optB88-vdW//rev-vdW-DF2 gives cyclo[CH(O)CHCHCHCHCH](ad) → C6H6(ad) + O(ad) on iridium (100) (remark: not checked against measurements) a reaction energy (each species adsorbed separately) of -1.18 eV.
rev-vdW-DF2//r2SCAN+rVV10 predicts that the etch step (*N)2(*NH)Si(NH2) + HF(g) + HF(g) → (*N)(*NH)SiF(NH2) + *NH + HF(g) (HF breaking the Si-N back bond (to *N), with a second HF as the proton's relay) on β-Si3N4(0001) passivated by 6.0 NH2 and 6.0 NH per nm² (periodic surface cell, 1.50 nm² in area) (remark: not checked against measurements; a better way to the gas may need less) has a desorption energy of the gaseous product of 0.29 eV.
PBEsol on HSE06 geometries predicts that a complex of substitutional zinc on the gallium site and substitutional cadmium on the gallium site (ZnGa–CdGa) in zinc-blende gallium monophosphide (charge -1, spin 1/2, about Cs symmetry, nucleus: Zn with 4 P at 2.34 to 2.39 Å, part of the defect, 2.36 Å from the atom with the most spin) (remark: the isotropic part lacks core polarization) has an isotropic ⁶⁷Zn hyperfine coupling a of -5.91 MHz and an axial ⁶⁷Zn hyperfine coupling b (A∥ = a + 2b) of 2.43 MHz.
hybrid DFT (HSE06) gives Al on Zr's site next to C on O's site in monoclinic ZrO2 in P21/c (charge +2, spin 1/2, on the O site with 3 Zr at a mean 2.09 Å, about C1 symmetry, nucleus: Zr with 7 O at 2.08 to 2.30 Å, 3.21 Å from the atom with the most spin) (remark: the isotropic part is numerically unsure by about 3 MHz; the isotropic part lacks core polarization) an isotropic ⁹¹Zr hyperfine coupling a of -23.0 MHz.
DD-RSH-CAM gives substitutional tin on the hafnium site (SnHf) in monoclinic hafnium(IV) oxide (remark: a further charge may be stable) a highest stable charge of 0.00 e and a lowest stable charge of -2 e.
DFT (r2SCAN) gives an α-In2Se3-type monolayer of AlInSSe2 with Se-Al-S-In-Se stacking from the bottom (reversed form, fourfold metal above, in the cell of the polar form with fourfold metal below) (remark: not checked against measurements) an energy relative to the polar form of 374.30 meV per 5-atom cell and an electrostatic potential step (vacuum above minus below) of 1.728 V.
r2SCAN+rVV10 predicts that an isolated Zn adatom at the A-type step (square microfacet) of Au(111) has an energy at the step's foot relative to the terrace of -0.768 eV.
RPBE + transition-state theory with a kT/h prefactor predicts that a Ge dangling bond (backed by three Si) near the interface of SiO2 on relaxed Si0.75Ge0.25(001) (0.5 Å into the Si0.75Ge0.25 from interface 2, total charge 0, reaction: Ge• + NH3 → Ge-NH2 + H) (remark: one path at one site in one model; the bonds that change differ from those named; the released atom ends up bonded, not free; the products have a lower arrangement; not checked against measurements) has a log10 of the zero-point-corrected reverse rate per second (at 125 °C) of 9.2 and a log10 of the zero-point-corrected reverse rate per second (at 400 °C) of 11.0.
hybrid DFT (HSE06) gives a complex of substitutional magnesium on the silicon site and substitutional chlorine on the carbon site (MgSi–ClC) in 4H-carborundum in P6_3mc (4H polytype, charge 0, spin 1/2, on the hexagonal site of C and the quasi-cubic site of Si, about C1 symmetry, nucleus: C with 4 Si at 1.83 to 1.90 Å, 1.83 Å from the atom with the most spin, the higher in isotropic coupling's size of 2 such) a principal ¹³C hyperfine value (smallest in size) of 25.7 MHz, a principal ¹³C hyperfine value (middle in size) of 25.9 MHz, a principal ¹³C hyperfine value (largest in size) of 32.4 MHz and a core-polarization part of the isotropic ¹³C hyperfine coupling of -0.41 MHz.
HISS predicts that hydrogen interstitial defect in a-In-Sn-O, In/Sn = 5/1 (simulation cell of 155 atoms, sample ID 3) (remark: a learned potential made the glass; the activation energy is too high, to judge by measurements on In-Ga-Zn oxides) has a long-range migration barrier from the deepest site (charge +1) of 1.49 eV.
PBEsol on HSE06 geometries gives C on Ge's site next to N on Ge's site in diamond-cubic Ge in Fd-3m (at the measured lattice, charge -2, spin 1/2, about C1 symmetry, nucleus: Ge with 3 Ge at 2.49 to 2.53 Å, with the most spin) (remark: probably depends on the cell's size; the isotropic part lacks core polarization) an isotropic ⁷³Ge hyperfine coupling a of -128 MHz and an axial ⁷³Ge hyperfine coupling b (A∥ = a + 2b) of -4.80 MHz.
harmonic transition-state theory on optB88-vdW//rev-vdW-DF2 predicts that the surface reaction SiH2I_ads → SiH2_ads + I_ads on single-crystal Mo(111) (remark: the same calculation in rev-vdW-DF2 missed its lab check on barriers; no saddle, as the path falls straight to the products; a reactant or product has no intact minimum) has a log10 of the backward rate constant in s⁻¹ (300 °C, per site at unit coverages) of -3.1.
CCSD(T)//ωB97X-D3(BJ) predicts that the gas-phase dissociative ionization e⁻ + AsMe2(tBu) → AsMe2 + tBu⁺ + 2 e⁻ (remark: not checked against measurements) has a thermochemical threshold energy at 0 K of 9.33 eV.
PBE0-D3(BJ)/SMD//B3LYP-D4 gives SiH(SiH3)2-Cl + HF2⁻ (Si-Cl cleavage in water, cluster model of halogen-etched Si) (3 added explicit waters, c(etchant) = 1 mol/L, along the associative path) (remark: this method missed its lab check; rough, as its top isn't a saddle) a Gibbs energy barrier at 25 °C (largest rise from the reactants or any minimum reached first) of 32.2 kJ/mol and a log10 of the Eyring rate per bond in s⁻¹ (25 °C, 1 mol/L of etchant) of 7.2.
RPBE ΔSCF on r2SCAN+rVV10 geometries predicts that a Cl atom (in AlCl2; bonded to Al, and to Pt of the surface) of the adsorbed product of the step AlCl3 → AlCl2* + Cl* on uncovered (111) face of platinum (θ = 0.94 nm⁻²) (remark: its lab check passed, but had no case like this; the program warned about the relaxation's electronic state; the product may have lower forms) has a core-level Cl 2p3/2 binding energy (from the Fermi level, calibrated to one measured line) of 198.15 eV.
DFT (r2SCAN) predicts that O vacancy close to the Si(001)/HfSiO4 interface (1.2 Å on the HfSiO4 side of interface 2, the lower Si(001)/HfSiO4 interface, site bonded to 1 Hf, 1 Si) (remark: one site in one model; shallow levels aren't counted) has a stable charge across the gap of Si of 0.00 e.